Computed values

When the reaction Si3H8(g) → SiH(SiH3)2* + H* (dissociative adsorption) at two top atoms that face each other across a trough (bare Si and bare Si) on H-terminated Si(110) except at the reaction site (1.25 nm² simulation cell) is calculated with r2SCAN+rVV10 (remark: not checked against measurements), the adsorption energy before reaction (negative if bound) is -0.33 eV and the reaction energy (from the separated reactants to the product) is -2.58 eV.
We ran r2SCAN with HSE06 band edges on a Zn interstitial (Zn(i)) in InAl3As4 (#215) (alloy with ordered site occupancies) (remark: a further charge may be stable; a lower state may be missing) and found that its highest stable charge is 2 e and its lowest stable charge is 0.00 e.
We ran r2SCAN on r2SCAN+rVV10 geometries on 2H-WS2 (P63/mmc) with N on 1% of the S sites (3.7×10²⁰ cm⁻³) (bulk layered crystal, periodic array of neutral dopants, at the undoped r2SCAN+rVV10 lattice, no spin-orbit coupling) (remark: not checked against measurements) and found that its number of free holes per dopant is 1.
When the reaction 1/2 Br2(g) → Br(surface) on clean Ag(111) surface after uptake of 6.9 Br atoms/nm² (in-plane supercell area: 0.86 nm2) is calculated with r2SCAN+rVV10 (remark: this method missed its lab check; a rebuilt layer, which a real surface needn't reach), the mean reaction energy (from zero up to this coverage) is -1.69 eV and the mean reaction energy (from 4.6 per nm² up to this coverage) is -1.11 eV.
When TaF5* dissociation into TaF4* and F* on Si-terminated TaSi2(10-12) with 7.9 preadsorbed Cl atoms per nm² (periodic surface cell of 1.53 square nanometres) is calculated with optB88-vdW//rev-vdW-DF2 (remark: the same calculation in rev-vdW-DF2 missed its lab check on clean surfaces' barriers; the surface itself rearranges; the layer rearranges into a lower form than its reference; counts from the reactant's rearranged layer; the top may be too high, as its layer is in a higher form than the reactant's; may include a further rebuilding of the surface), the activation barrier from the adsorbed reactant is 1.74 eV.
When the dissociation of adsorbed Rh(CO)2 into adsorbed Rh(CO) and CO on mixed Al/Rh-terminated RhAl(110) precovered with 11.9 aluminum atoms per nm² (periodic surface cell of 1.01 square nanometres) is calculated with harmonic transition-state theory on r2SCAN+rVV10//rev-vdW-DF2 (remark: the same calculation in rev-vdW-DF2 missed its lab check on clean surfaces' barriers; the surface itself rearranges; the barrier may be too high, as the path starts above the reactants' lowest state), the log10 of the backward rate constant in s⁻¹ (300 °C, per site at unit coverages) is 2.6.
When a free-standing (111) film of 6 cation layers cut from monoclinic (P21/c) HfO2 (bare, doped with 2 N for O and 1 O vacancy per 49 Å² cell, dopants in the second cation layer) is calculated with LDA on r2SCAN+rVV10 geometries (remark: the same calculation in r2SCAN+rVV10 missed its lab check; includes a lasting rearrangement of the host; includes a move of the O vacancy to the surface), the segregation energy from the film's middle (negative if favorable) is -0.362 eV per N.
We ran DFT (r2SCAN) on grain boundary diffusion of H along the Σ5 (210)[001] symmetric tilt grain boundary in fcc Cu (remark: this method missed its lab check) and found that its activation energy including any defect formation (along [001]) is 0.17 eV, its activation energy including any defect formation (along [1-20]) is 0.35 eV, its activation energy in the easiest direction minus the bulk's is -0.19 eV and its activation energy in the easiest direction minus the bulk's, plus the segregation energy is -0.46 eV.
We ran PBEsol ΔSCF on HSE06 geometries on an O atom (bonded to 2 Si at 1.61 to 1.68 Å with an angle of 148°; 3.4 Å from the defect's centre; 0.5 Å into the amorphous SiO2 from the interface) at a Si dangling bond (backed by two Si and one Ge) (charge -1; 0.6 Å into the Si0.75Ge0.25 from the interface) in a stack of nitrided SiO2 on Si0.75Ge0.25(110) strained in-plane to match Si (remark: atoms' shifts narrowly missed their lab check; one small model of the interface) and found that its core-level O 1s binding-energy shift (relative to the mean line inside the amorphous SiO2 without the defect) is -1.19 eV, its initial-state part of the O 1s shift (relative to the mean line inside the amorphous SiO2 without the defect) is -0.19 eV and its final-state (screening) part of the O 1s shift (relative to the mean line inside the amorphous SiO2 without the defect) is -1.00 eV.
When a Zn atom (bonded to 4 O at 1.97 to 2.00 Å) in amorphous In-Zn mixed oxide with a molar In-to-Zn ratio of 1:2 (pristine, quenched model 3) is calculated with r2SCAN with semicore states (remark: such values missed their lab check; a learned potential made the glass), the quadrupole coupling C_Q of ⁶⁷Zn is -16.0 MHz.
We ran hybrid DFT (HSE06) on interstitial fluorine in amorphous indium gallium zinc oxide (In:Ga:Zn = 2:1:3) (site where it relaxes to a fluoride ion in charge state -1, F coordinated to two Zn atoms at 2.06 and 2.06 Å, EF at the CBM, relative to ½F2) (remark: a learned potential made the glass; not checked against measurements; one site in one model; includes a lasting rearrangement of the glass) and found that its formation energy (charge -1) is -3.03 eV.
We ran rev-vdW-DF2 on the reaction H2* → 2 H* on Ru(10-15) precovered with 1.8 chd per nm² (1.69 nm² cell, chd: 1,3-cyclohexadiene) (remark: not checked against measurements; an adsorbed state may be short-lived; it may split as it lands) and found that its reaction energy (each species adsorbed separately) is -0.73 eV.
When substitutional Fe on the Zr site (Fe(Zr)) in baddeleyite (ZrO2) (total magnetic moment 5 μB for q = -1 and 4 μB for q = -2) is calculated with DD-r2SCAN (remark: from an extrapolated curve; such barriers missed their lab check, and real ones can be far lower), the classical capture barrier from the configuration-coordinate curves (electron capture at charge -1) is 0.31 eV.
We ran DD-PBE0 on HSE06 geometries on Rh on Ga's site in InGaZnO4 (P2/m) (Ga and Zn ordered in rows, charge -1, spin 1/2, about Cs symmetry, nucleus: Ga with 5 O at 1.92 to 1.98 Å, 3.1 Å from the atom with the most spin) (remark: the isotropic part lacks core polarization) and found that its isotropic ⁶⁹Ga hyperfine coupling a is -12.7 MHz and its axial ⁶⁹Ga hyperfine coupling b (A∥ = a + 2b) is 0.40 MHz.
We ran hybrid DFT (HSE06) on N_O near the SiO2/GaN heterointerface on the polar faces (depth 2.6 Å in a-SiO2 from interface 2 with the N face (000-1) of GaN, site with 2 Si neighbours) (remark: one site in one model) and found that its net spin moment (charge state +3) is 0.00 μB, its length of the N atom's shortest bond, to O (charge state +3) is 1.183 Å and its intrinsic atomic orbital (IAO) charge of the N atom (charge state +3) is -0.05 e.
When the ligand transfer F* + SiCl2(CH3)2 → Cl* + SiFCl(CH3)2, which hands Cl to the added Ga atom (originally bonded to 6 F) on GaF3(01-12) plus one GaF3 unit (in-plane supercell area: 2.01 nm2) is calculated with transition-state theory on HSE06-D3(BJ)//r2SCAN+rVV10 (remark: r2SCAN+rVV10 missed its lab check on barriers; a bond has opened before the start, over an unknown barrier; a higher saddle may lie on the way; the barrier may be largely the molecule's release from another site), the log10 of the rate constant of crossing the barrier in s⁻¹ (from the adsorbed state, 150 °C) is -1.3, the log10 of the rate constant of crossing the barrier in s⁻¹ (from the adsorbed state, 250 °C) is 1.4 and the log10 of the rate constant of crossing the barrier in s⁻¹ (from the adsorbed state, 350 °C) is 3.2.
We ran r2SCAN+rVV10 on antipolar orthorhombic (Pbca) ZrO2 with Ga on 12.5% of the cation sites and compensating vacancies on 3.12% of the O sites (clamped to the polar phase's (001) plane at -2% biaxial strain, in its own lowest orientation, one quasi-random Zr28Ga4O62 cell) and found that its mean Bader charge of Ga is 2.00 e, its mean Bader charge of Zr is 2.68 e and its mean Bader charge of O is -1.34 e.
When a surface Ge atom (bonded to 3 Ge, and to Ru of the adsorbate; 0.3 Å below the adsorbate-free surface's top heavy atom) beside intact adsorbed RuCp2 on clean Ge(100)-p(2×2) surface with asymmetric dimers (areal coverage of 0.78 per square nanometer) is calculated with r2SCAN ΔSCF on r2SCAN+rVV10 geometries (remark: its lab check passed, but had no case like this; partly dissociated, with a bond stretched by over 18%; a 3p hole stands in for the 3d one), the core-level Ge 3d5/2 binding energy (from the vacuum level of the adsorbate-free surface, calibrated to one measured line) is 33.34 eV, the core-level Ge 3d5/2 binding-energy shift (relative to the substrate's own line) is -0.46 eV, the initial-state part of the Ge 3d5/2 shift (relative to the substrate's own line) is -0.48 eV and the final-state (screening) part of the Ge 3d5/2 shift (relative to the substrate's own line) is 0.02 eV.
We ran HSE06 on r2SCAN geometries on a Ga atom (bonded to 4 O; 2.70 Å from the defect) at interstitial H (charge -1; as a hydroxyl; nearest metals Zn at 2.2 Å, Zn at 2.5 Å, Ga at 2.7 Å, Ga at 2.8 Å and Ga at 3.0 Å) in amorphous Ga-Zn mixed oxide with a molar Ga-to-Zn ratio of 1:1 (remark: such values missed their lab check; a learned potential made the glass; metals trap two of the electrons; the sign means little, as η is near 1) and found that its quadrupole coupling C_Q of ⁷¹Ga is 11.8 MHz.
When the band of the rock of CH3 bonded to Si (mixed with the antisymmetric Si-C stretch of CH3 bonded to Si; the 2nd highest in wavenumber of 3 such; 2 modes per cell) at the reacting site before the step O-SiMe3* + MoO2Cl2 → O-MoO2Cl* + SiMe3Cl (earlier: SiMe3(NMe2) binds at O-H and loses NMe2 as HNMe2) on α-cristobalite SiO2(101) with 4.9 single silanols per nm² (1.6 nm² cell) is calculated with rev-vdW-DF2 (remark: such values missed their lab check in r2SCAN+rVV10), the harmonic wavenumber (intensity-weighted mean) is 748 cm-1.
When a Li interstitial adjacent to substitutional Cu on the Zn site (Li(i)–Cu(Zn)) in ZnO (charge 0, Cs symmetry, local vibrational mode: the 6th highest of 7, mostly of atoms other than the defect's Li, in a phonon gap) is calculated with DFT (r2SCAN) (remark: its lab check passed, but had no case like this), the harmonic wavenumber is 331 cm-1 and the harmonic wavenumber (⁶Li in place of ⁷Li at the defect's Li) is 332 cm-1.
We ran r2SCAN+rVV10//rev-vdW-DF2 on the reaction AlH(N(CH3)3)* → Al(N(CH3)3)* + H* on Al-terminated Ni2Al3(10-11) (remark: the same calculation in rev-vdW-DF2 missed its lab check) and found that its activation barrier from the adsorbed reactant is 0.33 eV.
We ran DFT (r2SCAN) on an O vacancy near the interface in HfO2/SiO2/Si(001) (in amorphous HfO2, 0.9 Å away from interface 3, which is the second interface between SiO2 and HfO2, with 2 bonds to Hf and 1 to Si) (remark: one site in one model; one charge is only metastable; the same calculation in HSE06 missed its lab check) and found that its transition level above valence band of Si (+1/0) is -0.49 eV.
When an O atom (neighbours Zn at 1.95 Å (which has 4 O), In at 2.10 Å (5 O), In at 2.20 Å (5 O), In at 2.37 Å (6 O); 1.8 Å from the defect) at an O vacancy (charge +2; the missing O was bonded to 2 In and 2 Zn; nearest metals Zn at 1.8 Å, Zn at 2.0 Å, In at 2.4 Å, In at 2.4 Å and Ga at 3.1 Å) in a-InGaZnO (In:Ga:Zn = 5:1:3) is calculated with LAK ΔSCF on r2SCAN geometries (remark: not checked against measurements; a learned potential made the glass; includes a lasting rearrangement of the glass; without the cell's charged background, about 0.2 eV higher per unit of positive charge), the core-level O 1s binding-energy shift (relative to its element's mean in the defect-free film) is 0.18 eV.